formula & system & method & remark & result \\
\hline
free-standing (001) slab of antipolar orthorhombic (Pbca) HfO2 with 6 cation layers & reference cell for hkl: 10.0 × 5.2 × 5.0 Å, adsorbate loading per face: 2 H2O per 52 Å² & r2SCAN+rVV10 & not checked against measurements; sensitive to the arrangement of H & distance between cation planes 1 and 2, counting from the side with the higher vacuum potential 2.290 Å; distance between cation planes 2 and 3, counting from the side with the higher vacuum potential 2.584 Å; distance between cation planes 3 and 4, counting from the side with the higher vacuum potential 2.531 Å; distance between cation planes 4 and 5, counting from the side with the higher vacuum potential 2.584 Å; distance between cation planes 5 and 6, counting from the side with the higher vacuum potential 2.281 Å \\
freestanding (111)-oriented ZrO2 thin film 5 cation layers thick, cut from the ferroelectric orthorhombic Pca2_1 phase & c as the polar axis, uptake of 1 HCl per surface in a 46 Å² cell & r2SCAN+rVV10 & not checked against measurements; it may have no barrier to the lower form; only metastable & interplanar spacing of cation planes 1 and 2, indexed from the surface the polarization points toward 3.015 Å; interplanar spacing of cation planes 2 and 3, indexed from the surface the polarization points toward 2.995 Å; interplanar spacing of cation planes 3 and 4, indexed from the surface the polarization points toward 2.995 Å; interplanar spacing of cation planes 4 and 5, indexed from the surface the polarization points toward 2.978 Å \\